{"compound": "trigonal Mg2Zn2S3Te", "space_group": "P3m1", "method": "WC", "lowest q = 0 optical phonon frequency ν_opt (minus sign if imaginary) [1/cm]": 36.26}
{"compound": "IrCuIn2", "space_group": "Pmmm", "method": "DFT-PBEsol", "lowest q = 0 optical phonon frequency ν_opt (minus sign if imaginary) [1/cm]": 86.28}
{"compound": "tetragonal TiAuIn2", "space_group": "P4/mmm", "method": "optB88-vdW", "lowest q = 0 optical phonon frequency ν_opt (minus sign if imaginary) [1/cm]": 48.68}
{"compound": "trigonal CoP2O6", "space_group": "P-31m", "method": "DFT-PBEsol", "remark": "not the ground state", "lowest q = 0 optical phonon frequency ν_opt (minus sign if imaginary) [1/cm]": 206.5}
{"compound": "trigonal CuGaSe2", "space_group": "P3m1", "method": "DFT-PBEsol", "lowest q = 0 optical phonon frequency ν_opt (minus sign if imaginary) [1/cm]": 44.57}
{"compound": "tetragonal RhPt2Zn3", "space_group": "P4/mmm", "method": "DFT-PBEsol", "lowest q = 0 optical phonon frequency ν_opt (minus sign if imaginary) [1/cm]": 82.93, "phonon-induced electrical resistivity parallel to the basal plane at room temperature [μΩ-cm]": 4.424, "phonon contribution to the c-axis resistivity at room temperature [μΩ-cm]": 5.116, "electron-phonon interaction constant lambda": 0.118, "electronic mean free path at room temperature [nm]": 41.14}
{"compound": "trigonal V5W4", "space_group": "P-3m1", "method": "PET-MAD-S 1.6 (machine-learned potential)", "lowest q = 0 optical phonon frequency ν_opt (minus sign if imaginary) [1/cm]": 97.91}
{"compound": "trigonal In2Ga2NSb3", "space_group": "P3m1", "method": "DFT-PBEsol", "lowest q = 0 optical phonon frequency ν_opt (minus sign if imaginary) [1/cm]": -131.4}
{"compound": "tetragonal Hg4S2SeTe", "space_group": "I-4", "method": "PET-MAD-S 1.6 (machine-learned potential)", "lowest q = 0 optical phonon frequency ν_opt (minus sign if imaginary) [1/cm]": 20.99}
{"compound": "Cu3Au-type VPt3", "system": "+3% axial strain in the [001] direction", "method": "DFT-PBEsol", "lowest q = 0 optical phonon frequency ν_opt (minus sign if imaginary) [1/cm]": 97.39}
{"compound": "chalcopyrite CuAlSe2", "space_group": "I-42d", "method": "DFT-r2SCAN", "lowest q = 0 optical phonon frequency ν_opt (minus sign if imaginary) [1/cm]": 64.55, "average high-frequency dielectric constant": 6.955, "isotropically averaged refractive index n(λ → ∞)": 2.637, "observed": "electronic permittivity 6.3 (298 K, from refractive index squared), refractive index 2.6 (chalcopyrite)"}
{"compound": "tetragonal LaIrGe3", "space_group": "I4mm", "method": "DFT-r2SCAN", "lowest q = 0 optical phonon frequency ν_opt (minus sign if imaginary) [1/cm]": 92.89}
{"compound": "tetragonal Cs2ZnCl2Br2", "space_group": "I4/mmm", "system": "at the lattice parameters of Cs2CdCl2Br2", "method": "DFT-PBEsol", "lowest q = 0 optical phonon frequency ν_opt (minus sign if imaginary) [1/cm]": -99.75, "average high-frequency dielectric constant": 3.116, "isotropically averaged refractive index n(λ → ∞)": 1.765, "ne − no": -0.056}
{"compound": "SrHfO3", "space_group": "Cmcm", "system": "-1.5% biaxial strain in the (010) plane", "method": "DFT-PBEsol", "lowest q = 0 optical phonon frequency ν_opt (minus sign if imaginary) [1/cm]": -58.73, "average high-frequency dielectric constant": 4.493, "isotropically averaged refractive index n(λ → ∞)": 2.120}
{"compound": "GaSbO3", "space_group": "R3m", "system": "at 1.5 GPa", "method": "SG4", "lowest q = 0 optical phonon frequency ν_opt (minus sign if imaginary) [1/cm]": 175.8, "average high-frequency dielectric constant": 5.260, "isotropically averaged refractive index n(λ → ∞)": 2.293, "ne − no": -0.122}
{"compound": "orthorhombic CsNa2Bi", "space_group": "Pmmn", "system": "3 GPa", "method": "DFT-PBEsol", "remark": "doubtful: the result may have an error that comes from the set-up or the analysis", "lowest q = 0 optical phonon frequency ν_opt (minus sign if imaginary) [1/cm]": 41.27}
{"compound": "Na2CdHfSe2Te2", "space_group": "Fmm2", "method": "DFT-HSE06", "lowest q = 0 optical phonon frequency ν_opt (minus sign if imaginary) [1/cm]": 37.38}
{"compound": "rhombohedral Pb3SnS4", "space_group": "R-3m", "method": "SG4", "lowest q = 0 optical phonon frequency ν_opt (minus sign if imaginary) [1/cm]": 41.15}
{"compound": "tetragonal TiPt2In", "space_group": "P4/mmm", "method": "DFT-PBEsol", "lowest q = 0 optical phonon frequency ν_opt (minus sign if imaginary) [1/cm]": 83.11}
{"compound": "monoclinic InGaAl4N3P3", "space_group": "Cm", "system": "-1.5% axial strain in the [100] direction", "method": "SevenNet-l3i5 (machine-learned potential)", "lowest q = 0 optical phonon frequency ν_opt (minus sign if imaginary) [1/cm]": 78.91}
{"compound": "V10InGa", "space_group": "C2/m", "system": "+2% biaxial strain in the (100) plane", "method": "DFT-r2SCAN", "lowest q = 0 optical phonon frequency ν_opt (minus sign if imaginary) [1/cm]": 60.28}
{"compound": "KCN", "space_group": "Pmmn", "method": "r2SCAN+D3(BJ)", "lowest q = 0 optical phonon frequency ν_opt (minus sign if imaginary) [1/cm]": 55.48, "average high-frequency dielectric constant": 2.048, "isotropically averaged refractive index n(λ → ∞)": 1.431, "observed": "KCN (Fm-3m): refractive index 1.41 (single crystal, at 589 nm, 298 K)"}
{"compound": "trigonal MgCd3S3Se", "space_group": "P3m1", "system": "ε_biax = -1.2% in the (0001) plane", "method": "DFT-PBEsol", "lowest q = 0 optical phonon frequency ν_opt (minus sign if imaginary) [1/cm]": 30.26}
{"compound": "tetragonal Sc2RhPd", "space_group": "P4/mmm", "method": "MACE-MPA-0 (machine-learned potential)", "lowest q = 0 optical phonon frequency ν_opt (minus sign if imaginary) [1/cm]": 96.16}
{"compound": "rhombohedral Ga3Al5P8", "space_group": "R3m", "method": "DFT-PBEsol", "lowest q = 0 optical phonon frequency ν_opt (minus sign if imaginary) [1/cm]": 42.88, "lattice thermal conductivity at room temperature, averaged over x, y and z [W/m·K]": 38.39, "phonon thermal conductivity κph in the plane normal to c at room temperature [W/m·K]": 44.28, "c-axis phonon thermal conductivity κph at room temperature [W/m·K]": 26.60, "lattice thermal conductivity (κxx + κyy + κzz)/3 at room temperature with one isotope per element [W/m·K]": 39.15}
{"compound": "rhombohedral In2ScAl2N5", "space_group": "R3m", "system": "at the lattice parameters of In2GaAl2N5", "method": "DFT-r2SCAN", "lowest q = 0 optical phonon frequency ν_opt (minus sign if imaginary) [1/cm]": 53.81, "average high-frequency dielectric constant": 5.632, "isotropically averaged refractive index n(λ → ∞)": 2.373}
{"compound": "trigonal Mg2Al2Se3Te2", "space_group": "P-3m1", "method": "LDA+U", "lowest q = 0 optical phonon frequency ν_opt (minus sign if imaginary) [1/cm]": 31.19}
{"compound": "Ta2Nb5", "space_group": "I4/mmm", "method": "DFT-r2SCAN", "lowest q = 0 optical phonon frequency ν_opt (minus sign if imaginary) [1/cm]": 29.66}
{"compound": "tetragonal Ca4GeAs", "space_group": "P4/mmm", "method": "BEEF-vdW", "lowest q = 0 optical phonon frequency ν_opt (minus sign if imaginary) [1/cm]": 78.00}
{"compound": "rhombohedral Hf2V3Co", "space_group": "R-3m", "method": "DFT-PBEsol", "lowest q = 0 optical phonon frequency ν_opt (minus sign if imaginary) [1/cm]": 109.1, "phonon-induced electrical resistivity parallel to the basal plane at room temperature [μΩ-cm]": 44.93, "phonon contribution to the c-axis resistivity at room temperature [μΩ-cm]": 36.55, "electron-phonon interaction constant lambda": 0.273, "electronic mean free path at room temperature [nm]": 4.947}
{"compound": "trigonal Pd2Sn3", "space_group": "P-3m1", "method": "SG4", "lowest q = 0 optical phonon frequency ν_opt (minus sign if imaginary) [1/cm]": 58.50}
{"compound": "tetragonal AgAu2In", "space_group": "P4/mmm", "method": "PET-OMAD-S (machine-learned potential)", "remark": "doubtful: it relaxed to a cell whose proportions differ from the given one's by over 8%", "lowest q = 0 optical phonon frequency ν_opt (minus sign if imaginary) [1/cm]": 50.35}